Calculated properties

TaNb$_{2}$ (Cmmm), neutral H at an interstitial site, 24 atoms/cell by r2SCAN+SOC → mean density of states in a window of roughly ±0.4 eV centred on E$_{F}$ 1.230 states/eV per atom
TiPtAu$_{7}$ (Imm2) by DFT (PBEsol) → mean density of states in a window of roughly ±0.4 eV centred on E$_{F}$ 0.708 states/eV per atom, formation energy referenced to the I4/mmm phases of TiPt$_{8}$ and TiAu$_{8}$ 18.51 meV atom⁻¹
ordered Rb$_{0.75}$K$_{1.25}$PdSSe (P1) by DFT (PBEsol) → formation energy referenced to the Cm phases of Rb$_{2}$PdSSe and K$_{2}$PdSSe 3.556 meV atom⁻¹
In$_{7}$AsSb$_{6}$ (Cm), Sn-on-In substitution (site 7 of 7), 1 of 21 replaced by hybrid DFT (HSE06) (remark: doubtful: it includes the strain energy of another functional's geometry) → substitution energy 0.94 eV
InGa$_{5}$TeSe$_{5}$ (Cm), freestanding sheet, 1L by rVV10 (remark: doubtful) → ionization potential (IP) 5.75 eV
PdNiIn$_{4}$ (Fmmm), Zn-on-In substitution, 1 of 16 replaced by SevenNet-l3i5 (machine-learned potential) → substitution energy 0.06 eV
TiMnS$_{4}$ (C2/m) by r2SCAN+rVV10 → net magnetization 0.50 Bohr magnetons per atom
Y$_{5}$PtTe$_{4}$ (I4/mmm), (110) surface, 11.9 Å slab by BEEF-vdW → mean density of states in a window of roughly ±0.2 eV centred on E$_{F}$ 0.641 states/eV per atom
V$_{3}$W (P4/mmm), neutral antisite vanadium on the W sublattice, W-rich case, periodic cell with 32 atoms by hybrid DFT (HSE06) (remark: doubtful: it includes the strain energy of another functional's geometry) → energy of formation 0.20 eV
ZrTiSn (I4/mmm) by DFT (PBEsol) → lattice parameter along the a axis 3.955 angstrom, lattice parameter c 15.57 angstrom, crystal density 7.030 g/cm3, ⟨d$_{NN}$⟩ 2.845 angstrom, smallest interatomic separation 2.797 angstrom
rocksalt TaC, Cd-on-Ta substitution, 1 of 27 replaced by HSE03 → mean density of states in a window of roughly ±0.4 eV centred on E$_{F}$ 0.240 states/eV per atom
ordered Mg$_{0.5}$Cd$_{0.5}$S$_{0.5}$Te$_{0.5}$ (I2$_{1}$2$_{1}$2$_{1}$) by CAM-B3LYP → calculated widest band gap in the vicinity of the Fermi level 4.691 eV, calculated ε(lowest unoccupied) − ε(highest occupied) 4.691 eV
Mg$_{3}$Y$_{3}$AgCuZn (P3), Al-on-Zn substitution, 1 of 6 replaced by DFT (PBEsol) → mean density of states in a window of roughly ±0.4 eV centred on E$_{F}$ 0.838 states/eV per atom
ScTaCo$_{2}$Bi$_{2}$ (Pmn2$_{1}$) by DFT (r2SCAN) → volume 18.9 Å^3/atom
double perovskite Sr$_{2}$CuOsO$_{6}$, (100) surface, 8.0 Å slab by hybrid DFT (HSE06) → calculated E$_{gap}$ 0.29 eV
TaPtS2Se2 (Cm) by rVV10 → mean density of states in a window of roughly ±0.2 eV centred on E$_{F}$ 0.591 states/eV per atom, Voigt–Reuss–Hill shear modulus 22.02 GPa, isotropic Young's modulus in the Voigt–Reuss–Hill (VRH) scheme 56.71 GPa, Hill-averaged Poisson ratio 0.287
Y$_{5}$RuCu$_{4}$ (P4/mmm), (110) surface, 9.6 Å slab by hybrid DFT (HSE06) (remark: doubtful: it includes the strain energy of another functional's geometry) → surface energy 1.22 J/m2
ordered Mg$_{0.2}$Cd$_{0.8}$Se$_{0.4}$Te$_{0.6}$ (Cm), (010) surface, 8.9 Å slab by r2SCAN+rVV10 → E$_{vac}$ − E$_{CBM}$ 3.85 eV
FeRu$_{4}$CoAl$_{6}$ (Amm2) by DFT (PBEsol) (remark: not the ground state) → volume 12.7 Å^3/atom
Ba$_{2}$ScAsO$_{6}$ (Fm$\bar{3}$m), F-on-O substitution, 1 of 24 replaced by DFT (PBEsol) (remark: doubtful) → net spin magnetic moment per cell 0.111 μ_B, maximum atom-resolved spin moment 0.021 μ_B
Mg3LaRh8 (Cm) by DFT (PBEsol) → mean density of states in a window of roughly ±0.4 eV centred on E$_{F}$ 0.938 states/eV per atom
Nb$_{2}$VO$_{6}$ (P4$_{2}$/mnm), neutral O vacancy (site 1 of 2), 36 atoms per supercell, pure elements as reference by DFT (r2SCAN) (remark: not the ground state) → energy of formation 6.31 eV
stannite Ag$_{2}$CdGeSe$_{4}$, (100) surface, 11.7 Å slab by DFT (r2SCAN) → E$_{vac}$ − E$_{CBM}$ 5.04 eV
Sc4NS (C2/m) by DFT (PBEsol) → mean density of states in a window of roughly ±0.4 eV centred on E$_{F}$ 0.653 states/eV per atom